First-principles data

r²SCAN+U run on K2Mn(CO3)2 (R-3m) finished: formation energy = -1.9 eV per atom
r²SCAN+rVV10 run on ScBr₄ (C2/m, No. 12) finished: formation energy = -1.5 eV per atom
DFT-r2SCAN run on TaPd₃Au₄ (C2/m, No. 12) finished: formation energy = -0.2 eV per atom
r²SCAN+rVV10 run on Bi₂CuMnSe₅ (Cmc2₁, No. 36) finished: formation energy = -0.4 eV per atom
DFT-r2SCAN run on Hf₃NbCo₈ (R3m, No. 160) finished: formation energy = -0.2 eV per atom
DFT-r2SCAN run on ScRhPtCu (Pmmm, No. 47) finished: formation energy = -0.8 eV per atom
DFT-r2SCAN run on MoNi3P2 (Pmc21) finished: formation energy = -0.6 eV per atom
r²SCAN+rVV10 run on Rb3YU2Te6 (C2/m) finished: formation energy = -1.4 eV per atom